DFT results

r²SCAN run on Pt3Al4Si4 in Ibam, (041) surface finished: specific surface energy = 1.0 J/m2
r²SCAN+rVV10 run on MgKSb in P4/nmm finished: net magnetic moment μ = 0.0 μB/atom
r²SCAN run on chalcopyrite magnesium silicon arsenide finished: net magnetic moment μ = 0.0 μB/atom
r²SCAN run on Ga₂Sc₂Sr₃BaO₁₀ in P1 finished: mean atomic volume = 14 A^3/atom
r²SCAN+U run on Cr4Ti5GeO18 in P1 (remark: the magnetic order is undecided) finished: energy gain of the FM state over the most stable alternative spin configuration = -7 meV per magnetic atom
r²SCAN+rVV10 run on GeSiHI in P3m1 finished: bulk modulus = 27 GPa
r²SCAN+U run on NaCoO2 in Pna21 finished: mean atomic volume = 13 A^3/atom
r²SCAN run on Ce2Ta3Nb3S12 in R32 (remark: the magnetic order is undecided) finished: net magnetic moment μ = 0.0 μB/atom
r²SCAN with the gap of HSE06, with independent particles run on YAg3OCl4 in P4/nmm finished: k (film, λ = 193 nm) = 0.85, film n at 193 nm = 2.41
r²SCAN run on AlRh₂Sc in Fm-3m finished: net magnetic moment μ = 0.0 μB/atom
r²SCAN run on Cd2TeS in P-4m2 finished: enthalpy of formation = -0.7 eV/atom
r²SCAN+rVV10 run on Tl2Zn3Te4 in Ibam finished: net magnetic moment μ = 0.0 μB/atom
r²SCAN run on ScBa₃Ge in P4/nmm finished: theoretical density = 4.07 g/cm3, cohesive energy = 3.23 eV/atom, electronic DOS g(EF) = 0.65 per eV per atom
r²SCAN run on Zn₂MgSrO₄ in Cm finished: net magnetic moment μ = 0.0 μB/atom
r²SCAN run on Cu3Mg2SbO6 in R-3c finished: bulk modulus = 131 GPa
r²SCAN run on SrAgTeF in P4/nmm finished: theoretical density = 6.24 g/cm3, energy above the lowest-energy combination of other phases = -16 meV/atom, cohesive energy = 4.11 eV/atom
r²SCAN run on AlBO₃ (aluminum orthoborate) in P2₁/c, gap: HSE06, wavelength: 455, thickness: 500 finished: calculated Kane parameter Ep for the transition across the lowest direct bandgap = 0.00 eV
r²SCAN+U run on Ti₃Cu₂O₈ in C2/m finished: Λ50 (r2SCAN+U phonon BTE, 300 K) = 14.5 nm, four-phonon contribution to the total scattering rate of heat-carrying phonons at 300 K (BTE, r2SCAN+U) = 13.4 %
r²SCAN+rVV10 run on ScBiSe₃ in P2₁/m finished: mean atomic volume = 27 A^3/atom
r²SCAN, from the optical spectrum run on Rb₄O in I4/mmm finished: conduction-electron plasma energy = 2.68 eV
r²SCAN run on W₄SrC₄(110) in I4/m finished: workfunction = 1.6 eV
PBEsol run on V3P2S in P63/mmc finished: bulk modulus = 190 GPa
r²SCAN run on Zn₂MgO₃ in Imm2 finished: lattice thermal conductivity along the most conductive direction at 300 K (BTE, r2SCAN) = 39.60 W/m-K
r²SCAN run on Nb₁₃Zr₃ in Pm-3m finished: G = 20.6 GPa, Young's modulus E = 59 GPa
HSE06 run on BaO₂ (barium peroxide) in Pnnm finished: calculated direct band gap = 5.19 eV
r²SCAN+rVV10 run on YC (yttrium monocarbide) in C2/m finished: enthalpy of formation = -0.4 eV/atom
r²SCAN+rVV10 run on CdGe₂I₆ in R-3 finished: theoretical density = 5.27 g/cm3, energy above the lowest-energy combination of other phases = 5 meV/atom, cohesive energy = 2.46 eV/atom
r²SCAN+rVV10 run on FeSbSe(010) in P2₁/c, spin-paired calculation finished: E_vac − E_VBM = 4.8 eV
r²SCAN+rVV10 run on CuGaSb2 in Pca21 finished: net magnetic moment μ = 0.0 μB/atom
r²SCAN run on IrRu₃Sn₆LaTe₆ in R-3 finished: mean atomic volume = 25 A^3/atom
r²SCAN+U run on Pt₂PdMnO₆ in R3 finished: mean atomic volume = 12 A^3/atom
r²SCAN run on K₃NaTe₂O₆ in P-3 finished: bulk modulus = 31 GPa